Within r²SCAN+rVV10, one H2O molecule in amorphous Y2Si2O7 (at one cell's lowest site, centred 2.55 Å from the nearest atom of the undisturbed glass, closest contact H to O 1.66 Å, at rest) (remark: a learned potential made the glass; for the intact gas, which may also react with the glass) is found to have a QTAIM charge of the molecule of -0.03 e, a r$_{max}$ (longest bond in the molecule) of 0.999 Å, a Δr$_{max}$ of the host atoms of 0.15 Å and a glass strain energy of 0.36 eV.